{"compound": "PtSe2", "space_group": "R-3m", "method": "r2SCAN+D4", "calculated band-gap energy [eV]": 0.56, "experiment": "PtSe2 (1T, P-3m1): band gap = 0.62 eV (film, bilayer, scanning tunneling spectroscopy)"}
{"compound": "Sc2S2BrCl", "space_group": "Pmm2, orthorhombic", "method": "rev-vdW-DF2", "volume [Å^3/atom]": 24.1}
{"compound": "silver platinum chloride Ag2PtCl6", "space_group": "P-31m, trigonal", "method": "r2SCAN+D4", "calculated band-gap energy [eV]": 1.08}
{"compound": "O3-NaScO2", "method": "r2SCAN meta-GGA", "static dielectric constant": 14.6}